Calculated properties

With rev-vdW-DF2, we obtain for an ordered monolayer of the carboxylic acid C12H24O3 (R-COOH → RCOO* + H*, R = 11-hydroxyundecyl, H* on a surface anion) on bare monoclinic HfO2(001) (3.79 molecules per nm², 1 per cell) (remark: this kind of calculation missed its lab check; such changes were mostly too negative; the surface may rebuild to a lower form; includes a rearrangement of the surface) a coating-induced vacuum level shift without band bending of -1.83 eV.

With r2SCAN, we obtain for the N_Si point defect near the SiO₂/Si(001) interface (1.4 Å into the Si from interface 2, Si coordination 4) (remark: one site in one model; one charge is only metastable; the same calculation in HSE06 missed its lab check) a thermodynamic transition level ε(+1/0) relative to the Si valence band maximum of -0.06 eV.

Calculations on the reaction Hf(NH3)CpCl* → HfCpCl* + NH3* on Hf/N-terminated HfN(100) with rev-vdW-DF2 (remark: this method puts whole depositions too far uphill) yield a reaction energy at infinite separation of the adsorbed species of -0.64 eV.

With PBEsol on r2SCAN geometries, we obtain for Zn in solid solution in Ta₂C [P-3m1, No. 164] (chemical potentials bounded by the elemental phases or spontaneous vacancy formation, competing compounds not considered) (remark: not checked against measurements) an equilibrium Ea for interstitial diffusion from the ground-state site, Ta-rich of 5.07 eV and an equilibrium Ea for interstitial diffusion from the ground-state site, C-rich of 6.07 eV.

With RPBE ΔSCF on r2SCAN+rVV10 geometries, we obtain for a C atom (bonded to 3 H and C) of intact adsorbed Si(nPr)(OMe)3 on bare Mo(110) (coverage 0.65 per nm²) (remark: its lab check passed, but had no case like this; at best metastable, as a reacted form is lower; a charge-transfer final state, so the main line may lie higher) a C 1s binding energy (referenced to the Fermi level, calibrated to one measured line) of 286.39 eV.

Calculations on Bᵢ migration in Ta₄N₅ [I4/m, No. 87] (least favorable direction for diffusion, contained in the (001) plane) with r2SCAN + harmonic transition-state theory (remark: not checked against measurements; the barrier for three-dimensional diffusion is at rougher settings; one hop wasn't confirmed by a DFT saddle, so a barrier may be higher; a lower path may have been missed; most of the impurity would be trapped at vacancies, so a measured diffusivity would be lower) yield a log10 of the diffusion coefficient in m²/s at 100 °C of -52.8, a log10 of the diffusion coefficient in m²/s at 400 °C of -32.0, a log10 of the diffusion coefficient in m²/s at 800 °C of -22.4, a diffusion activation energy Q (from the slope of the Arrhenius plot at 400 °C) of 3.44 eV and a log₁₀ of the diffusivity prefactor in m²/s at 400 °C of -6.2.

With DD-PBE0 on HSE06 geometries, we obtain for Zn_Ga-Liᵢ in monoclinic Ga₂O₃ (charge +1, spin 1/2, on the Ga site with 4 O at a mean 1.84 Å, about C1 symmetry, nucleus: Ga with 4 O at 1.82 to 1.88 Å, 3.12 Å from the atom with the most spin) (remark: the isotropic part lacks core polarization) a Fermi contact term for ⁶⁹Ga of -32.9 MHz and an anisotropic part (A∥ − a_iso)/2 of the ⁶⁹Ga hyperfine interaction of 0.68 MHz.

Calculations on interstitial Si in diamond cubic Si [Fd-3m] (net spin 1 μB at charge +1 and 0 μB at charge 0, in a metastable form at charge +1) with HISS (remark: one charge is never the lowest (negative U); one vibration describes it poorly; such barriers missed their lab check, and real ones can be far lower) yield a ΔEb for e⁻ capture (Marcus), initial charge state +1 of 0.17 eV and a Marcus barrier for hole capture in charge state 0 of 0.02 eV.

Calculations on Cd migration by the vacancy mechanism in TaN [P-62m] (on Ta's site, paired with a vacancy of Ta) with optB86b-vdW on r2SCAN geometries (remark: the same calculation in r2SCAN missed its lab check; may not be converged with the cell's size) yield a Q at fixed vacancy concentration of 4.51 eV.

With rev-vdW-DF2, we obtain for monolayer HfSe₂ supported by a polar CuBiP₂Se₆ monolayer (commensurate √3×√3/1×1 stack, 30° relative rotation, matching strain applied to the polar layer, its dipole moment directed away from HfSe₂, which faces its copper-free side) (remark: not checked against measurements) a valence-band offset ΔEv (HfSe₂ minus polar layer) of 0.306 eV, a top of the HfSe₂ valence band referred to the vacuum level under the polar layer of -5.271 eV, a conduction-band offset (CBO) of HfSe₂ with respect to the polar layer of -0.443 eV and a conduction band edge Ec of HfSe₂ with respect to the vacuum level beneath the polar layer of -4.748 eV.

Calculations on MoOI₃/MoSi₂(110) (tetragonal phase, Mo/Si-terminated) with optB88-vdW//rev-vdW-DF2 (remark: the same calculation in rev-vdW-DF2 missed its lab check on binding energies) yield an adsorption Gibbs free energy ΔG_ads(T, p) at T = 200 °C and p = 10 Pa, harmonic approximation of -3.80 eV, an adsorption Gibbs free energy ΔG_ads(T, p) at T = 300 °C and p = 10 Pa, harmonic approximation of -3.48 eV and an adsorption Gibbs free energy ΔG_ads(T, p) at T = 400 °C and p = 10 Pa, harmonic approximation of -3.16 eV.

With PBEsol ΔSCF on r2SCAN+rVV10 geometries, we obtain for a surface Zr atom (bonded to 6 O, and to S of the adsorbate; 1.1 Å below the adsorbate-free surface's top heavy atom) beside intact adsorbed H2S on clean m-ZrO₂(-111) (θ = 0.75 nm⁻²) (remark: its lab check passed, but had no case like this; at best metastable, as a reacted form is lower; less sure for a transition metal in a compound) a ΔBE(Zr 3d5/2) vs. the substrate peak of 0.13 eV.

With HSE06 on r2SCAN geometries, we obtain for a Ga atom (with a share of the trapped electrons; neighbours O at 1.83, 1.87 and 1.92 Å; nearest metal Zn at 2.48 Å; 1.68 Å from the defect) at an O vacancy (charge 0; the missing O was bonded to 1 Ga and 2 Zn; nearest metals Zn at 1.4 Å, Ga at 1.7 Å, Zn at 1.9 Å, Ga at 3.1 Å and Ga at 3.4 Å) in amorphous Ga-Zn-O with Ga:Zn = 1:1 (remark: such values missed their lab check; a learned potential made the glass) a ⁷¹Ga C_Q of -14.3 MHz and a quadrupolar asymmetry parameter ηQ of 0.81.

Calculations on a single O atom inserted into amorphous Ti₆₀Ni₄₀ (average over simulation cells, without tunneling correction) with RPBE + harmonic transition-state theory on rescaled r2SCAN geometries and vibrations (remark: not checked against measurements; for H in metallic glasses such barriers are mostly above the measured ones; a learned potential made the glass; may be off by several orders of magnitude) yield a log₁₀ D (D in m²/s) at 25 °C of -39.4, a log₁₀ D (D in m²/s) at 100 °C of -32.8 and a log₁₀ D (D in m²/s) at 400 °C of -21.1.

Calculations on the gas-phase dissociative ionization e⁻ + CrO2(OH)(OiPr) → CrO2(OiPr)⁺ (rearranged) + OH + 2 e⁻ with r2SCAN-D4//ωB97X-D3(BJ) (remark: not checked against measurements) yield a thermochemical onset at 0 K of 11.82 eV.

With ωB97M-V/SMD//B3LYP-D4 with 12 explicit outer waters, we obtain for [SiO₂(OH)₂]²⁻(aq) + C₉H₇NO(aq) ⇌ [SiO₂(C₉H₆NO)(OH)]²⁻(aq) + H₂O (ligand, in any protonation state: 8-hydroxyquinolinate) (remark: not checked against measurements, and ωB97M-V/SMD's mean absolute error on binding constants is 2.5 log units) a log K value for the reaction at 25 °C of 2.3 and a ΔrG° at 25 °C of -13.3 kJ mol⁻¹.

Calculations on the removal of one surface atom as NH3(g) on AlN(10-10), with one NH2 on each top Al and one H on each top N, after adsorbing 8.6 HCl per nm² (0.93 nm² cell) with r2SCAN+rVV10 (remark: not checked against measurements; a rebuilt layer, which a real surface needn't reach; an upper bound) yield a lowest-energy removal cost among the sites examined, any ligands taken off the surface of 1.38 eV.

With CCSD(T) with measured sublimation enthalpies and rev-vdW-DF2's formation energy of the solid, we obtain for the reaction 5 Ti(CH3)2Cp2(g) + 9 SiH2I2(g) → Ti5Si3(s) + 10 CpH(g) + 6 SiHI3(g) + 5 C2H4(g) + 6 H2(g) a ΔH_298K for the reaction of 7.49 eV.

With HSE06, we obtain for oxygen interstitial (O_i) in a-In-Ga-Zn-O with In:Ga:Zn = 2:1:2 (site that relaxes to a peroxide ion in charge state 0, with one O bonded to Ga at 2.12 Å and In at 2.23 Å and the second O to Ga at 1.94 Å and Zn at 1.97 Å) (remark: a learned potential made the glass; not checked against measurements, and a related check on crystals missed; the RPA puts such levels lower in energy; one site in one model) a transition level ε(0/-2) measured down from the CBM of 0.96 eV.

With r2SCAN, we obtain for CuBe [Pm-3m, No. 221] (sheared along [-1-11] on (112), cell otherwise free to relax) a change in volume when sheared to 17.5% strain of 0.7 % and a change in volume when sheared to 21% strain of 1.0 %.

With r2SCAN on r2SCAN+rVV10 geometries, we obtain for a Cl atom (bonded to Sn; accepting an H bond from O; one of 2 alike) of intact adsorbed SnCl2 on OH-terminated α-cristobalite SiO₂(101) bearing 4.9 single Si–OH groups per square nanometer (θ = 0.61 nm⁻²) a Bader effective charge of chlorine in the ground state of -0.64 e, a final-state partial charge on Cl from Bader analysis, including the charge of the core hole of 0.07 e and a core-hole-induced increase in the adsorbate's Bader electron count (overestimates CT) of 0.09.

With r2SCAN molecular dynamics, we obtain for the N primary knock-on atom (PKA) in Si₃N₄ (β-Si₃N₄, 3-fold-axis site, 3-coordinated (Si), 182 atoms at 0 K, PKA driven about 3° off a bond line toward the neighbour on it, 3° from the nearest bond, 87° from [0001], 0.1 Å impact parameter on the Si atom 1.7 Å ahead, single MD trajectory, ER = 51.4 eV) a recoil atom displacement after 26.03 fs of 1.58 Å, a recoil atom displacement after 39.06 fs of 2.51 Å, a recoil atom displacement after 58.71 fs of 2.61 Å, a recoil atom displacement after 89.22 fs of 2.52 Å, a recoil atom displacement after 130.96 fs of 2.72 Å and a recoil atom displacement after 196.8 fs of 2.89 Å.

Calculations on the reaction Ni(iPr-amd)2* + H* → Ni(iPr-amd)* + HiPr-amd* on Ni/Si-terminated NiSi(111) precovered with 2.6 H per nm² (1.54 nm² cell, HiPr-amd: N,N'-diisopropylacetamidine, iPr-amd: N,N'-diisopropylacetamidinate) with RPBE//rev-vdW-DF2 (remark: the layer rearranges into a higher form than its reference, and a lower one may exist; a lower path may have been missed) yield an Ea relative to separately adsorbed reactants of 0.67 eV.

With PBEsol, we obtain for Mg diffusion along the Σ5 (310)[001] symmetric tilt grain boundary in fcc Al (remark: the same calculation in r2SCAN missed its lab check) an Em of the Mg–vacancy complex on Al sites, ∥ [001] of 0.75 eV, an Em of the Mg–vacancy complex on Al sites, ∥ [1-30] of 0.92 eV, an Em^[001] (Mg interstitial/interstitialcy) of 0.88 eV and an Em^[1-30] (Mg interstitial/interstitialcy) of 1.01 eV.

Calculations on hexafluorobutadiene adsorbed on 4H-SiC(0001), with one H on each top Si atom (molecular adsorbate, areal density 1.02 nm⁻²) with r2SCAN+rVV10 (remark: not checked against measurements) yield an adsorption energy, negative when adsorption is favourable of -0.35 eV.

With r2SCAN on r2SCAN+rVV10 geometries, we obtain for an N atom (in C6H18N3Si; bonded to 2 C and Si) of reacted SiH(NMe2)3 (split into C6H18N3Si (on Pt) and H (on Pt)) on adsorbate-free Pt (111) facet (θ = 0.94 nm⁻²) (remark: other products may be lower) a Bader effective charge of nitrogen in the ground state of -1.56 e.

With r2SCAN, we obtain for interstitial O in Ti3SiC2 [P63/mmc] (most stable site, O takes a site of C and pushes that atom out, O next to 6 Ti, host C displaced off the lattice sites, O taken from O2 gas) (remark: not checked against measurements; the lowest interstitial has a host atom off its site, which may take a high barrier to reach) a heat of solution without zero-point correction of -2.74 eV and a ZPE-corrected solution energy of -2.71 eV.

With LDA, we obtain for Pca2₁ HfO₂ with 6.25% Y on cation sites, compensated by vacancies on 1.56% of O sites (in-plane lattice fixed to the polar phase's (111) plane at +1% biaxial strain, most stable orientation of this phase, one Hf₃₀Y₂O₆₃ special quasirandom structure) (remark: not checked against measurements) an energy relative to the polar orthorhombic Pca2_1 film of 0.0 meV per formula unit.

With r2SCAN+rVV10 on rev-vdW-DF2 geometries, we obtain for an ordered monolayer of the carboxylic acid C19H38O2 (R-COOH → RCOO* + H*, R = octadecyl, H* on a surface anion) on bare wurtzite ZnO(10-10) (2.98 molecules per nm², 1 per cell) (remark: this kind of calculation missed its lab check; such changes were mostly too negative) a coating-induced vacuum level shift without band bending of -0.72 eV.

With r2SCAN, we obtain for Ge diffusion by exchange with a vacancy in NbC [Fm-3m, No. 225] (substitutional on the C site, paired with V_C) (remark: not checked against measurements) an impurity–vacancy binding energy (positive if attractive) of -0.03 eV.

Calculations on the point defect Oᵢ in hexagonal La₂O₃ (M_tot = 0 μ_B at q = 0, M_tot = 1 μ_B at q = -1, metastable state at q = -1) with HISS (remark: one charge is never the lowest (negative U); from an extrapolated curve; such barriers missed their lab check, and real ones can be far lower) yield a classical activation energy for electron capture at charge 0, from the CC diagram of 0.14 eV and a ΔEb for e⁻ capture (Marcus), initial charge state 0 of 0.15 eV.

Calculations on an O atom (neighbours Zn at 1.98 Å (which has 4 O), In at 2.11 Å (6 O), In at 2.12 Å (5 O), Zn at 2.21 Å (5 O)) in amorphous In-Ga-Zn oxide (In:Ga:Zn = 3:2:1) (defect-free, quenched sample 6, 1 eV broadening, energy scale calibrated to ZnO's measured peak) with r2SCAN with half a core hole (remark: not checked against measurements; a learned potential made the glass) yield a cross section at the 1st of 4 maxima in the O K-edge NEXAFS spectrum of 0.84 Mb, a σ_abs at O K-edge peak 2 of 4 of 0.94 Mb, an oxygen K-edge X-ray absorption cross section at peak 3 of 4 of 0.68 Mb and an O K-edge NEXAFS peak height (absolute cross section, 4th of 4 peaks) of 0.63 Mb.